* monoclinic HfO2 [P21/c], Ba on Hf's site next to N on O's site, charge +3, on the O site with 3 Hf at 2.04 to 2.14 Å, atom: O with 1 N at 1.26 Å, 2 Hf at 2.21 to 2.66 Å and 1 Ba at 2.50 Å, 1.3 Å from the defect: r²SCAN net Bader charge on O in the ground state -0.73 e, O Bader charge variation ΔQ with respect to the perfect lattice 0.56 e
* (101) surface of α-cristobalite SiO₂ with a single-silanol density of 4.9 nm⁻², O atom (in C3H11AlNO3; bonded to O and Al; accepting an H bond from O) of the adsorbed product of the step O-AlH2(NMe3)* + O3 → O-AlH(NMe3)(OOOH)* (earlier: AlH3(NMe3) binds at O-H and loses H as H2), adsorbate coverage of 0.61 per nm²: r2SCAN on r2SCAN+rVV10 geometries (remark: the product may have lower forms) O Bader charge (ground state) -0.77 e
* ordered Hf₀.₅Zr₀.₅O₂ [Pc], La_Zr–Sc_Hf pair, polar orthorhombic phase, alternating Hf/Zr (001) layers, charge state 0: r²SCAN net atomic charge from Bader analysis for one O atom 4.0 Å from the center of the defect -1.33 e, net atomic charge from Bader analysis for one O atom 4.2 Å from the center of the defect -1.33 e, net atomic charge from Bader analysis for one Hf atom 4.7 Å from the center of the defect 2.64 e, net atomic charge from Bader analysis for one O atom 5.3 Å from the center of the defect -1.36 e
* monoclinic ZrO2 [P21/c], Ta on Zr's site next to a vacancy of O, charge -3, on the O site with 3 Zr at 2.05 to 2.16 Å: r²SCAN net atomic charge from Bader analysis for one O atom 3.2 Å from the center of the defect -1.38 e, net atomic charge from Bader analysis for one Zr atom 3.3 Å from the center of the defect 2.51 e, O Bader charge averaged over 2 atoms located 3.4 Å from the center of the defect -1.32 e, average Bader charge of 3 O atoms 3.6 Å from the defect center (lower-valued of 2 types at that distance) -1.38 e, 2-atom average QTAIM charge for the higher-valued of 2 kinds of O site 3.6 Å from the defect centre -1.32 e, net atomic charge from Bader analysis for one Zr atom 3.9 Å from the center of the defect 2.64 e